DFT results

Within DFT-LDA, halite-structure MgO with 1 Sc plus 1 Li on the Mg sublattice, 16 formula units per cell (lowest arrangement found, stress-free, space group I4/mmm, pseudocubic axes a ≤ b ≤ c, single domain at 0 K and fixed strain) (remark: not checked against measurements; r2SCAN+rVV10 misses the rise in permittivity seen in real (Be,Mg)O films) is found to have a permittivity between fields of ±1 MV/cm (along c) of 10.8, a polarization induced by 1 MV/cm (along c) of 0.87 μC/cm² and an energy density stored at 1 MV/cm (along c) of 0.43 J/cm³.
Within DFT-LDA, (La, Na) co-doped Ruddlesden-Popper Sr4Ti3O10 (2 La and 2 Na on Sr sites per 2 formula units) (lowest arrangement found, stress-free, space group Pc, the ideal Ruddlesden-Popper cell's axes a ≤ b, single domain at 0 K and fixed strain) (remark: the same calculation in r2SCAN+rVV10 missed its lab check; the Ruddlesden-Popper cell can't hold tilts that may lower it; the cell is polar, so this may be a frozen ferroelectric's response; its symmetry isn't settled) is found to have a permittivity between fields of ±1 MV/cm (along b) of 83.3, a polarization induced by 1 MV/cm (along b, in the stiffer sense) of 7.14 μC/cm², an energy density stored at 1 MV/cm (along b, in the stiffer sense) of 3.41 J/cm³, a polarization induced by 1 MV/cm (along b, in the softer sense) of 7.44 μC/cm² and an energy density stored at 1 MV/cm (along b, in the softer sense) of 3.49 J/cm³.
Within DFT-LDA, a coherent, periodic (111) multilayer of perovskite-phase BaTiO3 and CaTiO3 (1 and 1 cation planes in turn, stress-free, space group R3, pseudocubic axes a ≤ b ≤ c, single domain at 0 K and fixed strain) (remark: the same calculation in r2SCAN+rVV10 missed its lab check; the cell is polar, so this may be a frozen ferroelectric's response) is found to have a permittivity between fields of ±1 MV/cm (normal to the layers) of 64.0, a polarization induced by 1 MV/cm (normal to the layers, in the stiffer sense) of 5.32 μC/cm², an energy density stored at 1 MV/cm (normal to the layers, in the stiffer sense) of 2.64 J/cm³, a polarization induced by 1 MV/cm (normal to the layers, in the softer sense) of 5.83 μC/cm² and an energy density stored at 1 MV/cm (normal to the layers, in the softer sense) of 2.99 J/cm³.
perovskite-phase SrHfO3 with 2 erbium substituted for hafnium and 1 oxygen vacancy for every 8 formula units (lowest arrangement found, stress-free, space group Pm, pseudocubic axes a ≤ b ≤ c, single domain at 0 K and fixed strain) was studied in DFT-LDA (remark: not checked against measurements), where its permittivity between fields of ±1 MV/cm (along a) equals 30.8, its polarization induced by 1 MV/cm (along a) equals 2.64 μC/cm² and its energy density stored at 1 MV/cm (along a) equals 1.32 J/cm³.
Within r2SCAN+rVV10 with PBEsol's Born charges and ε∞, a (101) superlattice of rutile TiO2 and ZrO2 (3 and 1 cation planes in turn, stress-free, space group P21/c, the ideal rutile cell's axes, single domain at 0 K and fixed strain) (remark: this method missed its lab check; the rutile cell can't hold a distortion that may lower it; undoped rutile TiO2 comes out much too soft) is found to have a permittivity between fields of ±1 MV/cm (normal to the layers) of 126, a polarization induced by 1 MV/cm (normal to the layers) of 11.06 μC/cm² and an energy density stored at 1 MV/cm (normal to the layers) of 5.41 J/cm³.
Within DFT-LDA, a coherent, periodic (110) multilayer of perovskite-phase SrTiO3 and CaTiO3 (1 and 3 cation planes in turn, stress-free, space group Pcc2, pseudocubic axes a ≤ b, single domain at 0 K and fixed strain) (remark: the same calculation in r2SCAN+rVV10 missed its lab check; the cell is polar, so this may be a frozen ferroelectric's response; omits the quantum motion that keeps real SrTiO3 non-polar) is found to have a permittivity between fields of ±1 MV/cm (normal to the layers) of 125, a polarization induced by 1 MV/cm (normal to the layers) of 11.02 μC/cm² and an energy density stored at 1 MV/cm (normal to the layers) of 5.25 J/cm³.
Within DFT (PBEsol), perovskite-phase PbTiO3 ((110) film at +2% biaxial strain, space group P1, pseudocubic axes a ≤ b, single domain at 0 K and fixed strain) (remark: the same calculation in r2SCAN+rVV10 missed its lab check; the cell is polar, so this may be a frozen ferroelectric's response) is found to have a permittivity between fields of ±1 MV/cm (normal to the film) of 71.9, a polarization induced by 1 MV/cm (normal to the film, in the stiffer sense) of 5.90 μC/cm² and an energy density stored at 1 MV/cm (normal to the film, in the stiffer sense) of 2.85 J/cm³.
anatase-type TiO2 with Ti-site co-doping by 1 In and 1 P per 16 formula units (lowest arrangement found, stress-free, space group Pm, the ideal anatase cell's axes a ≤ b, single domain at 0 K and fixed strain) was studied in DFT (PBEsol) (remark: the same calculation in r2SCAN+rVV10 missed its lab check; the cell is polar, so this may be a frozen ferroelectric's response), where its permittivity between fields of ±1 MV/cm (along a) equals 65.5, its polarization induced by 1 MV/cm (along a) equals 5.71 μC/cm² and its energy density stored at 1 MV/cm (along a) equals 2.54 J/cm³.
a perovskite (BaTiO3)_8 cell with La occupying 1 and Li occupying 1 of the Ba positions (lowest arrangement found, stress-free, space group P4mm, pseudocubic axes a ≤ b ≤ c, single domain at 0 K and fixed strain) was studied in DFT-LDA (remark: the same calculation in r2SCAN+rVV10 missed its lab check; the cell is polar, so this may be a frozen ferroelectric's response), where its permittivity between fields of ±1 MV/cm (along b) equals 176, its polarization induced by 1 MV/cm (along b) equals 15.53 μC/cm² and its energy density stored at 1 MV/cm (along b) equals 5.61 J/cm³.
perovskite BaZrO3 with 6 Sn for Zr in 8 formula units (one quasi-random cell, stress-free, space group P4/mmm, pseudocubic axes a ≤ b ≤ c, single domain at 0 K and fixed strain) was studied in DFT-LDA (remark: not checked against measurements; its symmetry isn't settled), where its permittivity between fields of ±1 MV/cm (along c) equals 24.8, its polarization induced by 1 MV/cm (along c) equals 2.11 μC/cm² and its energy density stored at 1 MV/cm (along c) equals 1.06 J/cm³.
Within DFT-LDA, a perovskite (BaZrO3)_8 cell with Bi occupying 1 and Li occupying 1 of the Ba positions (lowest arrangement found, stress-free, space group P4mm, pseudocubic axes a ≤ b ≤ c, single domain at 0 K and fixed strain) (remark: not checked against measurements; the cell is polar, so this may be a frozen ferroelectric's response) is found to have a permittivity between fields of ±1 MV/cm (along b) of 38.1, a polarization induced by 1 MV/cm (along b) of 3.28 μC/cm² and an energy density stored at 1 MV/cm (along b) of 1.66 J/cm³.
Within r2SCAN+rVV10 with PBEsol's Born charges and ε∞, Ruddlesden-Popper Sr4Hf3O10 ((001) film at 0% biaxial strain, space group P21/c, the ideal Ruddlesden-Popper cell's axes a ≤ b, single domain at 0 K and fixed strain) (remark: not checked against measurements; the Ruddlesden-Popper cell can't hold tilts that may lower it) is found to have a permittivity between fields of ±1 MV/cm (normal to the film) of 18.9, a polarization induced by 1 MV/cm (normal to the film) of 1.58 μC/cm² and an energy density stored at 1 MV/cm (normal to the film) of 0.79 J/cm³.
Within DFT-LDA, a perovskite (CaTiO3)_8 cell with Bi occupying 1 and Na occupying 1 of the Ca positions (lowest arrangement found, stress-free, space group Pm, pseudocubic axes a ≤ b ≤ c, single domain at 0 K and fixed strain) (remark: the same calculation in r2SCAN+rVV10 missed its lab check; the perovskite cell's tilts and polarity may come from its cation order; the cell is polar, so this may be a frozen ferroelectric's response; r2SCAN+rVV10 overestimates undoped CaTiO3's permittivity) is found to have a permittivity between fields of ±1 MV/cm (along a) of 142, a polarization induced by 1 MV/cm (along a) of 12.46 μC/cm² and an energy density stored at 1 MV/cm (along a) of 5.71 J/cm³.
Within r2SCAN+rVV10 with PBEsol's Born charges and ε∞, rutile-type TiO2 with 1 Be and 1 W substituted on the Ti sublattice per 16-formula-unit cell (lowest arrangement found, stress-free, space group P1, the ideal rutile cell's axes a ≤ b, single domain at 0 K and fixed strain) (remark: this method missed its lab check; the rutile cell is partly reconstructed; the rutile cell can't hold a distortion that may lower it; the cell is polar, so this may be a frozen ferroelectric's response; undoped rutile TiO2 comes out much too soft) is found to have a permittivity between fields of ±1 MV/cm (along c) of 139, a polarization induced by 1 MV/cm (along c, in the stiffer sense) of 11.96 μC/cm², an energy density stored at 1 MV/cm (along c, in the stiffer sense) of 5.62 J/cm³, a polarization induced by 1 MV/cm (along c, in the softer sense) of 12.41 μC/cm² and an energy density stored at 1 MV/cm (along c, in the softer sense) of 5.95 J/cm³.
Gd-doped rutile TiO2 with 1 Gd replacing Ti and 1 interstitial H per 16 formula units (lowest arrangement found, stress-free, space group P1, the ideal rutile cell's axes a ≤ b, single domain at 0 K and fixed strain) was studied in DFT (PBEsol) (remark: the same calculation in r2SCAN+rVV10 missed its lab check; the rutile cell can't hold a distortion that may lower it; seems to include a switch that may be irreversible; the cell is polar, so this may be a frozen ferroelectric's response; undoped rutile TiO2 comes out much too soft), where its permittivity between fields of ±1 MV/cm (along c) equals 323, its polarization induced by 1 MV/cm (along c, in the stiffer sense) equals 16.35 μC/cm², its energy density stored at 1 MV/cm (along c, in the stiffer sense) equals 7.19 J/cm³, its polarization induced by 1 MV/cm (along c, in the softer sense) equals 40.60 μC/cm² and its energy density stored at 1 MV/cm (along c, in the softer sense) equals 15.67 J/cm³.
Within r2SCAN+rVV10 with PBEsol's Born charges and ε∞, rutile TiO2 with 1 Sc for Ti and 1 P for Ti in 16 formula units (lowest arrangement found, stress-free, space group Fmm2, the ideal rutile cell's axes a ≤ b, single domain at 0 K and fixed strain) (remark: this method missed its lab check; functionals disagree on whether it's polar; the cell is polar, so this may be a frozen ferroelectric's response; undoped rutile TiO2 comes out much too soft) is found to have a permittivity between fields of ±1 MV/cm (along c) of 228, a polarization induced by 1 MV/cm (along c) of 20.14 μC/cm² and an energy density stored at 1 MV/cm (along c) of 7.96 J/cm³.
Within r2SCAN+rVV10 with PBEsol's Born charges and ε∞, a (111) superlattice of perovskite CaTiO3 and CaHfO3 (2 and 2 cation planes in turn, stress-free, space group Pc, pseudocubic axes a ≤ b ≤ c, single domain at 0 K and fixed strain) (remark: this method missed its lab check; r2SCAN+rVV10 overestimates undoped CaTiO3's permittivity) is found to have a permittivity between fields of ±1 MV/cm (normal to the layers) of 52.2, a polarization induced by 1 MV/cm (normal to the layers, in the stiffer sense) of 4.50 μC/cm², an energy density stored at 1 MV/cm (normal to the layers, in the stiffer sense) of 2.23 J/cm³, a polarization induced by 1 MV/cm (normal to the layers, in the softer sense) of 4.57 μC/cm² and an energy density stored at 1 MV/cm (normal to the layers, in the softer sense) of 2.28 J/cm³.
Within r2SCAN+rVV10 with PBEsol's Born charges and ε∞, perovskite SrZrO3 with 2 K for Sr and 1 O vacancy per 8 formula units (lowest arrangement found, stress-free, space group Pm, pseudocubic axes a ≤ b ≤ c, single domain at 0 K and fixed strain) (remark: not checked against measurements; the cell is polar, so this may be a frozen ferroelectric's response) is found to have a permittivity between fields of ±1 MV/cm (along a) of 34.0, a polarization induced by 1 MV/cm (along a, in the stiffer sense) of 2.86 μC/cm², an energy density stored at 1 MV/cm (along a, in the stiffer sense) of 1.41 J/cm³, a polarization induced by 1 MV/cm (along a, in the softer sense) of 2.99 μC/cm² and an energy density stored at 1 MV/cm (along a, in the softer sense) of 1.51 J/cm³.
the Ruddlesden-Popper phase Sr4Zr3O10 ((001) film at -2% biaxial strain, space group P21/c, the ideal Ruddlesden-Popper cell's axes a ≤ b, single domain at 0 K and fixed strain) was studied in r2SCAN+rVV10 with PBEsol's Born charges and ε∞ (remark: not checked against measurements; the Ruddlesden-Popper cell can't hold tilts that may lower it), where its permittivity between fields of ±1 MV/cm (normal to the film) equals 22.7, its polarization induced by 1 MV/cm (normal to the film) equals 1.92 μC/cm² and its energy density stored at 1 MV/cm (normal to the film) equals 0.96 J/cm³.
a Ruddlesden-Popper Sr4Ti3O10 supercell (2 f.u.) in which Sn replaces 2 of the Ti atoms (lowest arrangement found, stress-free, space group Cmce, the ideal Ruddlesden-Popper cell's axes a ≤ b, single domain at 0 K and fixed strain) was studied in r2SCAN+rVV10 with PBEsol's Born charges and ε∞ (remark: this method missed its lab check; the Ruddlesden-Popper cell can't hold tilts that may lower it; functionals give different space groups), where its permittivity between fields of ±1 MV/cm (along b) equals 102, its polarization induced by 1 MV/cm (along b) equals 8.92 μC/cm² and its energy density stored at 1 MV/cm (along b) equals 3.73 J/cm³.